Within revTPSS, Zn2SnS4 in P-42m is found to have a mean atomic volume of 21.8 Å3/atom.

Within PET-OMAD-S (machine-learned potential), ordered Rb0.2Na0.8I in No. 12 is found to have a mean atomic volume of 35.8 Å3/atom.

LaInSe2 in No. 166 was studied in PET-OMAD-S (machine-learned potential), where its mean atomic volume equals 30.0 Å3/atom.

Within PBEsol, Rb2AuBr4 in No. 123 is found to have a mean atomic volume of 36.5 Å3/atom.